{"compound": "PdAuF₆", "space_group": "P1̄, No. 2", "method": "r2SCAN", "m*_DOS,h [mₑ]": 4.6, "effective density of states for holes at room temperature [cm⁻³]": 2.5e+20, "splitting between the top valence band and the next same-spin band [eV]": 0.20}
{"compound": "ordered GeSe₀.₅S₀.₅", "space_group": "Pmc2₁, No. 26", "method": "r²SCAN+rVV10", "m*_DOS,h [mₑ]": 1.8, "effective density of states for holes at room temperature [cm⁻³]": 5.9e+19, "energy separation between the two highest valence bands [eV]": 0.26}
{"compound": "C₅H₃ClCuNS", "space_group": "P2₁/c, No. 14", "method": "r²SCAN+rVV10", "m*_DOS,h [mₑ]": 7.0, "effective density of states for holes at room temperature [cm⁻³]": 4.7e+20, "energy separation between the two highest valence bands [eV]": 0.07}
{"compound": "GaHTe", "space_group": "Cm, No. 8", "method": "r²SCAN+rVV10", "m*_DOS,h [mₑ]": 3.0, "effective density of states for holes at room temperature [cm⁻³]": 1.3e+20, "energy separation between the two highest valence bands [eV]": 0.41}
{"compound": "V₆O₅F₁₉", "space_group": "Cm, No. 8", "method": "r²SCAN+U+rVV10", "m*_DOS,h [mₑ]": 7.6, "effective density of states for holes at room temperature [cm⁻³]": 5.2e+20, "splitting between the top valence band and the next same-spin band [eV]": 1.50}
{"compound": "GeSi₂As₃", "space_group": "C2/m, No. 12", "method": "r²SCAN+rVV10", "m*_DOS,h [mₑ]": 1.6, "effective density of states for holes at room temperature [cm⁻³]": 5.2e+19, "energy separation between the two highest valence bands [eV]": 0.36}
{"compound": "Mg(H₂PO₄)₂·2H₂O", "space_group": "P2₁/c, No. 14", "method": "r²SCAN+rVV10", "m*_DOS,h [mₑ]": 19, "effective density of states for holes at room temperature [cm⁻³]": 2e+21, "energy separation between the two highest valence bands [eV]": 0.00}
{"compound": "LuICl₂", "space_group": "C2/m, No. 12", "method": "r²SCAN+rVV10", "m*_DOS,h [mₑ]": 12, "effective density of states for holes at room temperature [cm⁻³]": 9.8e+20, "energy separation between the two highest valence bands [eV]": 0.04}
{"compound": "PuHfBr₆", "space_group": "C2/m, No. 12", "method": "r²SCAN+rVV10", "m*_DOS,h [mₑ]": 6.1, "effective density of states for holes at room temperature [cm⁻³]": 3.8e+20, "splitting between the top valence band and the next same-spin band [eV]": 0.24}
{"compound": "Bi₃SbS₆", "space_group": "P2₁/m, No. 11", "method": "r²SCAN+rVV10", "m*_DOS,h [mₑ]": 2.9, "effective density of states for holes at room temperature [cm⁻³]": 1.2e+20, "energy separation between the two highest valence bands [eV]": 0.03}
{"compound": "C₁₄H₁₁KO₄", "space_group": "C2/c, No. 15", "method": "r²SCAN+rVV10", "m*_DOS,h [mₑ]": 6.6, "effective density of states for holes at room temperature [cm⁻³]": 4.3e+20, "energy separation between the two highest valence bands [eV]": 0.00}
{"compound": "LiPdCl₄", "space_group": "P2₁/c, No. 14", "method": "r²SCAN+rVV10", "m*_DOS,h [mₑ]": 12, "effective density of states for holes at room temperature [cm⁻³]": 1.1e+21, "splitting between the top valence band and the next same-spin band [eV]": 0.00}
{"compound": "TlF", "space_group": "Pbcm", "method": "r²SCAN+rVV10", "m*_DOS,h [mₑ]": 5.1, "effective density of states for holes at room temperature [cm⁻³]": 2.9e+20, "energy separation between the two highest valence bands [eV]": 0.00}
{"compound": "PbVOBr₄", "space_group": "C2, No. 5", "method": "r²SCAN+U+rVV10", "m*_DOS,h [mₑ]": 3.9, "effective density of states for holes at room temperature [cm⁻³]": 2e+20, "splitting between the top valence band and the next same-spin band [eV]": 0.37}
{"compound": "YScBrCl₂", "space_group": "C2/m, No. 12", "method": "r²SCAN+rVV10", "m*_DOS,h [mₑ]": 14, "effective density of states for holes at room temperature [cm⁻³]": 1.4e+21, "energy separation between the two highest valence bands [eV]": 0.20}
{"compound": "K(H2)(SH)", "space_group": "Pmc21", "method": "r²SCAN+rVV10", "m*_DOS,h [mₑ]": 2.9, "effective density of states for holes at room temperature [cm⁻³]": 1.3e+20, "energy separation between the two highest valence bands [eV]": 0.21}